{"formula": "NaScP2S6", "sg": "Fdd2", "case": "Bi substituting for S (site 2 of 3), 1 in 24", "xc": "HSE06", "calculated largest E_g near the Fermi energy [eV]": 1.246, "calculated ε(lowest unoccupied) − ε(highest occupied) [eV]": 1.246, "total magnetization of the cell [μB]": 1, "highest spin magnetic moment among all atomic sites [μB]": 0.296}
{"formula": "(0 1 0) TiMo surface", "sg": "Pmmn", "case": "6.7-Å-thick slab", "xc": "PBEsol", "E_vac − E_F [eV]": 4.64}
{"formula": "Na2MgH4S2O8", "sg": "P-1", "case": "O-site P (PO) (site 4 of 4), 1 out of 16", "xc": "r2SCAN+D3(BJ)", "length of lattice vector a [Å]": 5.166, "length of lattice vector b [Å]": 5.824, "unit cell dimension c [Å]": 7.790, "average of the 3 shortest interatomic distances from the doping site [Å]": 2.084, "relative change in volume per atom [%]": 8.278}
{"formula": "(1 1 0) Zn3S2Se surface", "sg": "Cmc2_1", "case": "11.3-Å-thick slab", "xc": "r2SCAN", "E_vac − E_VBM [eV]": 6.25}
{"formula": "orthorhombic yttrium nickelate", "case": "Y-site Pd (PdY), 1 out of 8", "xc": "r2SCAN", "remark": "doubtful: the cells may differ in a second way, such as a distortion that only some of them made, so their differences needn't come from the stated change", "density of states within about 0.4 eV of the Fermi energy [states/eV per atom]": 0.103, "spin polarization P close to the Fermi level [%]": 84.17, "highest spin magnetic moment among all atomic sites [μB]": 1.378}
{"formula": "CaRuFeSi2", "sg": "I-4m2", "case": "neutral Si-site vacancy (VSi), calculated in a cell of 25 atoms", "xc": "r2SCAN", "mean radial shift ⟨Δr⟩ of the defect's first neighbours (negative if inward) [Å]": -0.111, "largest displacement magnitude among host-lattice atoms [Å]": 0.287}
{"formula": "boron monoselenide", "sg": "P-3m1", "case": "2D form, 1-layer-thick film", "xc": "r2SCAN+D4", "energy of cleavage [J/m²]": 0.22}
{"formula": "(10-11) KRuO3 surface", "sg": "R-3m", "case": "8.9-Å-thick slab", "xc": "HSE06", "remark": "doubtful: it includes the strain energy of another functional's geometry", "surface formation energy [J/m²]": 0.21}